{"compound": "half-Heusler YNiSb(110) on top of orthorhombic RuSb2(110)", "method": "r²SCAN+rVV10 with HSE06 band edges", "band offset VBM(film) − VBM(substrate) [eV]": 0.35, "band offset CBM(film) − CBM(substrate) [eV]": 0.23}
{"compound": "Heusler Co2FeSi(110) on perovskite GdGaO3(001)", "method": "r²SCAN+rVV10", "remark": "this method failed a lab check: work of separation", "work of separation W_sep [J/m²]": 1.81}
{"compound": "Tm on InAlAs2(001)", "method": "r²SCAN", "interfacial energy [J/m²]": -2.95}
{"compound": "tetragonal MoSi2(001) on 4H SiC(10-10)", "method": "r²SCAN+rVV10", "remark": "this method failed a lab check: work of separation", "work of separation W_sep [J/m²]": 3.51}